Within transition-state theory on r2SCAN+rVV10 (no better than guessing on published processes), the initial uptake of tricarbonyl(1,3-cyclohexadiene)ruthenium after the inhibitor pyridine (100 Pa; a full layer wherever it stays) on adsorbate-free TiN(100) paired with non-crystalline SiO<sub>2</sub> bearing 4.1 OH per square nanometre (precursor pressure of 10 Pa) (remark: this method missed its lab check on sticking probabilities; first steps on ideal surfaces, not a film's selectivity; one patch of a glass that a learned potential made; the limits are for a further step that takes 1 s or no time; the slab has a lower form; this approach missed its lab check on selectivity; uptake on SiO2 may be too low; uptake on TiN(100) is rough) is found to have a lower bound of log10 of the TiN(100)-to-SiO<sub>2</sub> uptake-rate ratio at 150 °C of -27.4, a lower bound of log10 of the TiN(100)-to-SiO<sub>2</sub> uptake-rate ratio at 250 °C of -24.8, a lower bound of log10 of the TiN(100)-to-SiO<sub>2</sub> uptake-rate ratio at 350 °C of -23.0, an upper limit of log10 of the uptake rate on TiN(100) over that on SiO<sub>2</sub> at 150 °C of -14.6, an upper limit of log10 of the uptake rate on TiN(100) over that on SiO<sub>2</sub> at 250 °C of -9.7 and an upper limit of log10 of the uptake rate on TiN(100) over that on SiO<sub>2</sub> at 350 °C of -8.5.